Compound & Symmetry & Case & Method & Remark & Result \\
\hline
gallium zinc oxide (amorphous, 1 Ga per 5 Zn) & - & O atom (bonded to 4 Zn; 3.69 Å from the defect) at an O vacancy (charge 0; the missing O was bonded to 1 Ga and 2 Zn; nearest metals Zn at 1.6 Å, Zn at 1.6 Å, Ga at 1.6 Å, Zn at 3.2 Å and Zn at 3.4 Å) & HSE06 on r2SCAN geometries & such values missed their lab check; a learned potential made the glass & quadrupole coupling C_Q of ¹⁷O 2.39 MHz \\
BCl_ads → B_ads + Cl_ads on the (100) surface of rhodium & - & - & rev-vdW-DF2 & this method missed its lab check; the saddle has no imaginary mode on a rigid slab & activation barrier from the adsorbed reactant 0.25 eV \\
hydroxylated (101) face of α-cristobalite SiO$_2$ with 4.9 OH nm⁻² present as single silanols & - & band of the O-H stretch of hydrogen-bonded OH bonded to Si (one mode per cell) at the reacting site before the step O-MoOCl3* + NH3 → O-MoOCl2(NH2)* + HCl (earlier: MoOCl4 binds at O-H and loses Cl as HCl), slab model with a cell area of 1.6 nm² & r2SCAN+rVV10 & such values missed their lab check in r2SCAN+rVV10 & harmonic wavenumber 3672 cm-1; harmonic wavenumber with D in place of H 2674 cm-1 \\
an O vacancy with added 2 H near the interface of amorphous HfO2 on amorphous SiO2 & - & 1.2 Å into the amorphous HfO2 from interface 1 & HSE06 hybrid DFT & one site in one model & net spin moment (charge state +1) 1 μB; largest Hirshfeld spin of one atom, on Hf (charge state +1) 0.34 μB \\
2H-phase MoS$_2$ (P63/mmc) with 3.12% Ta-for-Mo substitution (dopant concentration 5.8×10²⁰ cm⁻³) & - & ordered uncharged dopants in a bulk layered crystal, r2SCAN+rVV10-optimized lattice of the undoped material, spin-orbit effects ignored & r2SCAN on r2SCAN+rVV10 geometries & the same calculation in HSE06 missed its lab check & optical effective mass along c (undoped host with as many holes in rigid bands) 1.10 m_e; optical effective mass perpendicular to c (undoped host with as many holes in rigid bands) 0.759 m_e \\
Co_B defect in a freestanding h-BN monolayer & - & - & r2SCAN+rVV10 + spin-orbit coupling & the conduction band edge is a weakly bound state; such values missed their lab check & transition level below conduction band (+1/0) 5.61 eV; transition level below conduction band (0/-1) 1.99 eV \\
OSG (SiCOH) with one methyl group per three Si atoms (modeled as Si$_{30}$C$_{10}$O$_{55}$H$_{30}$) & - & reaction Si-O + CH3OH → Si-OCH3 + H-O of one molecule with one Si-O bond, site selected as typical, Si–O distance 1.62 Å, first shell of 4 O for the attacked Si and 2 Si for the leaving O, Si–O–Si = 136° & r2SCAN+rVV10 & this method missed its lab check on reaction energies; the glass is a bond-switching model & reaction energy (from the free gas and the empty glass, negative if favourable) 0.69 eV \\
P21/c monoclinic phase of Hf$_{0.75}$Zr$_{0.25}$O$_2$ with Ca dopants at 3.12% of cation sites and charge-neutralizing O vacancies at 1.56% of sites & - & fully relaxed, single Hf$_{23}$Zr$_8$CaO$_{63}$ SQS & HSE06 hybrid DFT & not checked against measurements & mean optical permittivity 4.27 \\
AlH(CH$_3$)$_2$ adsorbed on the I-precovered (5.2 nm⁻²), Al/Sc-terminated Al$_3$Sc(111) surface & - & periodic surface cell of 1.16 square nanometres & r2SCAN+rVV10//rev-vdW-DF2 & the same calculation in rev-vdW-DF2 missed its lab check on clean surfaces; an adsorbed state may be short-lived; it binds differently on the clean surface & change in adsorption energy from the clean surface (positive if weaker) 0.52 eV \\
monoclinic hafnium oxide & - & complex of Sc substituting for Hf and Sc substituting for Hf (Sc$_{\mathrm{Hf}}$–Sc$_{\mathrm{Hf}}$), charge -1, spin 1/2, about C1 symmetry, nucleus: O with 2 Hf at 2.02 to 2.11 Å and 1 Sc at 2.06 Å, 2.77 Å from the atom with the most spin & DD-PBE0 on HSE06 geometries & this charge is never the stable one & isotropic ¹⁷O hyperfine coupling a -5.61 MHz; axial ¹⁷O hyperfine coupling b (A∥ = a + 2b) -5.37 MHz; quadrupole coupling eQVzz/h of ¹⁷O 0.66 MHz; net spin on the atom (in its Voronoi cell) 0.030 electrons \\
zinc-blende gallium phosphide & - & complex of N substituting for P and the Ga vacancy (N$_{\mathrm{P}}$–V$_{\mathrm{Ga}}$), charge -1, spin 1, about C3v symmetry, nucleus: Ga with 4 P at 2.36 to 2.37 Å, 4.64 Å from the atom with the most spin, mean of 3 alike & PBEsol on HSE06 geometries & the isotropic part lacks core polarization & isotropic ⁶⁹Ga hyperfine coupling a -4.48 MHz; axial ⁶⁹Ga hyperfine coupling b (A∥ = a + 2b) -0.12 MHz \\
uncharged aqueous species [Y(C$_6$H$_4$O$_2$)(OH)(H$_2$O)$_5$] & - & dodecahedral, singlet, ligand bound by 2 phenolic O; ligand, in any protonation state: catecholate & ωB97M-V/SMD//B3LYP-D4 with no outer waters & - & intrinsic atomic orbital charge on Y 1.35 e; intrinsic atomic orbital charge on the catecholate ligand -1.37 e; intrinsic atomic orbital charge on the hydroxide ligand -0.59 e; mean intrinsic atomic orbital charge per water ligand 0.12 e; intrinsic atomic orbital charge on the most positive H 0.429 e \\
Si vacancy near the interface of nitrided SiO$_2$ on the polar faces of 4H-SiC & - & 3.8 Å into the 4H-SiC from interface 2, the C face, (000-1), of 4H-SiC against nitrided SiO2, at a site bonded to 4 C & TASK & one site in one model; the same calculation in HSE06 missed its lab check & transition level above valence band of 4H-SiC (-1/-2) 2.01 eV; transition level above valence band of 4H-SiC (-2/-3) 2.47 eV \\
amorphous In-Ga-Zn oxide (In:Ga:Zn = 2:1:2) & - & O atom (bonded to 2 In, 1 Ga and 1 Zn; 2.88 Å from the defect) at an O vacancy holding one H (charge -1; as H on metal; the missing O was bonded to 2 In and 2 Zn; nearest metals In at 2.0 Å, Zn at 2.0 Å, In at 2.1 Å, Zn at 2.3 Å and Ga at 3.4 Å) & LAK on r2SCAN geometries & such values missed their lab check; a learned potential made the glass; it may ionize in a larger cell; metals trap two of the electrons, and in HSE06 such forms are almost never as stable as charge +1 & quadrupole coupling C_Q of ¹⁷O 2.82 MHz \\
bulk AlSb (F-43m) in which 1.56% of the aluminum sites are occupied by germanium (impurity density 2.7×10²⁰ cm⁻³) & - & neutral dopants in a periodic supercell, lattice constants fixed at the undoped r2SCAN+rVV10 values, without SOC & TASK on r2SCAN geometries & not checked against measurements & shift of the valence band edge on doping (aligned at the host's cores) -0.006 eV; spectral weight kept by the valence band edge 100 %; share of the valence band edge on Ge 0.3 %; spin splitting of the valence band edge (minority minus majority) 0.008 eV; shift of the conduction band edge on doping (aligned at the host's cores) 0.001 eV; spectral weight kept by the conduction band edge 95 % \\
R3m-phase InGaZnO$_4$ doped on the Ga site at Te/(Te + Ga) = 11.1 at.% (1.4×10²¹ Te atoms/cm³) & - & non-SOC calculation, crystal with distinct Ga and Zn layers, ordered array of charge-neutral dopants, local symmetry C$_s$, undoped lattice constants from r2SCAN & LAK on r2SCAN geometries & not checked against measurements; another form is close in energy, and other methods may prefer it & calculated mean energy of the minority-spin impurity band in the gap (above the valence band edge) 0.62 eV; calculated bottom of the minority-spin impurity band in the gap (above the valence band edge) 0.33 eV; calculated top of the minority-spin impurity band in the gap (above the valence band edge) 0.68 eV; filling of the minority-spin impurity band in the gap 100 %; share on Te of the minority-spin impurity band in the gap 25 %; share on Te's neighbors of the minority-spin impurity band in the gap 54 % \\
extra H₂O molecule, whole or dissociated into two OH groups, in amorphous Ga-Zn oxide (Ga:Zn = 1:2) & - & at a site beside a void where it rests at charge 0 as two hydroxyls, with O bonded to Ga at 1.86 Å, Ga at 1.88 Å, and O bonded to Zn at 2.01 Å, Zn at 2.06 Å, Zn at 2.07 Å, Fermi level at the conduction band minimum, against water vapour & DD-PBE0 & a learned potential made the glass; not checked against measurements, and a related check on crystals missed; without dispersion; one site in one model; includes a lasting rearrangement of the glass & formation energy (charge 0) -1.20 eV \\
interstitial K near the Si$_4$O$_5$N$_2$/Si(001) interface & - & 0.3 Å into the Si from interface 2, bonded to 1 H + 2 N + 6 O at charge +1, bonded to 1 H + 2 N + 2 O + 2 Si at charge -1 & HSE06 hybrid DFT & one site in one model; this method missed its lab check & isotropic Si-29 hyperfine coupling of the atom with the most spin (charge state 0) -169.5 MHz \\
H-terminated Si$_{0.5}$Ge$_{0.5}$(100)-(2×1) (one H per dimer atom) & - & surface Si atom (bonded to 2 H and 2 Si; 0.1 Å below the adsorbate-free surface's top heavy atom) beside intact adsorbed CH2, coverage 0.82 × 10¹⁴ cm⁻² & r2SCAN+rVV10 & one random arrangement of the alloy; partly dissociated, with a bond stretched by over 18%; at best metastable, as a reacted form is lower; a bond of the surface opens & shortest bond length Si-H 1.49 Å; longest bond length Si-H 1.58 Å; shortest bond length Si-Si 2.34 Å; longest bond length Si-Si 2.36 Å \\
short-circuited Ru(0001)/Pca2_1-Hf$_{0.5}$Zr$_{0.5}$O$_2$(111)/Ru(0001) heterostructure & - & 6 cation planes thick, ordered alloy, hcp Ru strained to fit the film, abrupt single-domain model, polarization counted from cubic fluorite, with W in place of the metal of the electrode's first plane at its top interface & PBEsol on r2SCAN+rVV10 geometries & not checked against measurements & difference between the polarities in the two interfaces' mean electron barrier (polarized up minus down) -0.26 eV; energy difference between the polarities (polarized up minus down) 0.05 J/m² \\
gallium nitride (GaN) & P6$_3$mc & Y_Ga at an a-type edge threading dislocation, Burgers vector 1/3⟨11-20⟩, line along [0001], glide plane (1-100), core structure: 5/7 ring, one defect per 10.4 Å of line & r2SCAN meta-GGA & not checked against measurements & transition level above the bulk valence band (0/-1, at the core) 1.60 eV \\
reaction Ru(C2H5)Cp(CO)2* → Ru(CH3CH)Cp(CO)2* + H* on Ru(10-15) precovered with 1.8 (Cp) per nm² & - & periodic surface cell of 1.69 square nanometres & harmonic transition-state theory on rev-vdW-DF2 & this method missed its lab check on clean surfaces' barriers; the barrier may be far too high, as the path may not begin at the reactant's lowest pose; may be too fast, as any rise to the separated fragments isn't counted & log10 of the forward rate constant in s⁻¹ (200 °C) 9.7; log10 of the forward rate constant in s⁻¹ (300 °C) 10.1; log10 of the forward rate constant in s⁻¹ (400 °C) 10.5; log10 of the reaction probability per collision from the gas (300 °C, if the layer doesn't block it) 0.0 \\
a shorted capacitor of wurtzite Al0.67Sc0.33N (0001) between Pt(111) electrodes & - & 8 cation planes thick, ordered alloy with zigzag chains of the rarer cation, fcc Pt strained to fit the film, abrupt single-domain model, polarized from bottom to top, with one added H atom in the layer of cation plane 4 from the bottom, one per 55 Å², neutral cell, planes counted from the interface that the polarization points away from & r2SCAN+rVV10 & not checked against measurements & mean cation Bader charge in cation plane 7 2.23 e; mean cation Bader charge in cation plane 8 2.18 e \\
single Sb adatom at an A step (with a square microfacet) of Ag(111) & - & - & r2SCAN+rVV10 & - & distance to the nearest Ag atom (at the step's foot) 2.80 Å; Bader charge (at the step's foot) -0.02 e; magnitude of its Hirshfeld spin moment (at the step's foot) 0.00 μB \\
rearranged form of amorphous InGaZnO4 with OH, after adsorbing 6.9 HCl per nm² & - & removal of one surface atom as ZnCl2(g), 1.16 nm² cell & rev-vdW-DF2//r2SCAN+rVV10 & not checked against measurements; a rebuilt layer, which a real surface needn't reach; an upper bound; one patch of a glass that a learned potential made & removal energy (at the easiest site found, with any ligands taken from the surface) 1.93 eV \\
Sn substituting for one Si atom at a depth of 3.4 Å in Si/Ti-terminated TiSi(210) & - & b < c < a setting & r2SCAN+rVV10 on rescaled rev-vdW-DF2 geometries & the same calculation in rev-vdW-DF2 missed its lab check on pure metals & substitution energy (Sn taken from solid α-Sn, Si returned to solid Si) 2.11 eV; segregation energy (from the like site 5.0 Å deep, negative if this site is favored) 0.12 eV \\
pristine ($\bar{1}$11) facet of m-ZrO$_2$ & - & surface Zr atom (bonded to 6 O, and to Cl of the adsorbate; 1.3 Å below the adsorbate-free surface's top heavy atom; one of 3 alike) beside reacted SiMe2Cl2 (split into C2H6ClSi (on O and Zr) and Cl (on Zr)), coverage 0.75 × 10¹⁴ cm⁻² & r2SCAN ΔSCF on r2SCAN+rVV10 geometries & its lab check passed, but had no case like this; its calibration, in a metal, may not carry over; other products may be lower; less sure for a transition metal in a compound & core-level Zr 3d5/2 binding energy (from the vacuum level of the adsorbate-free surface, calibrated to one measured line) 186.81 eV \\
Cl diffusion along the coincidence interface of Ir(111) with bcc Ta(110) & - & matched at 6:5 surface cells, rotated by 19.5°, Ta strained by 0.8% and -1.3% & RPBE & the same calculation in r2SCAN missed its lab check; an idealized interface & energy of the substitutional Cl above the most stable state of Cl there 0.32 eV \\
rutile germanium dioxide & P4$_2$/mnm & complex of Al substituting for Ge and N substituting for O (Al$_{\mathrm{Ge}}$–N$_{\mathrm{O}}$), charge +4, C1 symmetry, local vibrational mode: the highest of 4 found about its light atoms & r2SCAN meta-GGA & its lab check passed, but had no case like this; the defect has a further local mode, which wasn't calculated; further local modes may be missing & harmonic wavenumber 1258 cm-1; harmonic wavenumber (¹⁵N in place of ¹⁴N at the defect's N) 1237 cm-1; harmonic wavenumber (¹⁸O in place of ¹⁶O at an O 1.26 Å from the defect's N) 1237 cm-1 \\
clean C54-TiSi$_2$(001) & - & C atom (in CF; bonded to F, and to 2 Si and 2 Ti of the surface) of reacted CF2 (split into CF (on Si and Ti) and F (on Ti)), coverage 0.64 × 10¹⁴ cm⁻² & RPBE ΔSCF on r2SCAN+rVV10 geometries & not checked against measurements; the thin slab distorts; the surface is metastable, as it has a lower form; other products may be lower & core-level C 1s binding-energy shift (relative to C bonded to 2 F in gaseous CF2, after adding the adsorbate-free surface's work function) -9.48 eV \\
gas-phase dissociative electron attachment e⁻ + Se(NHMe)(NEtMe) → Se(NEtMe) + NHMe⁻ & - & - & CCSD(T)//ωB97X-D3(BJ) & not checked against measurements & thermochemical threshold energy at 0 K 1.63 eV \\
clean (110) surface of In$_{0.5}$Ga$_{0.5}$As & - & Ru atom (bonded to 4 O, and to As of the surface) of intact adsorbed RuO4, coverage 0.69 × 10¹⁴ cm⁻² & r2SCAN on r2SCAN+rVV10 geometries & the alloy is an ordered stand-in; a bond of the surface opens & Bader charge of Ru (ground state) 1.55 e \\